Simulation summary

r2SCAN predicts that BiPSe2S2 (space group P-1, No. 2) has an optical permittivity ε_opt of 7.59. r2SCAN gives half-Heusler RhZrSb an optical permittivity ε_opt of 15.04.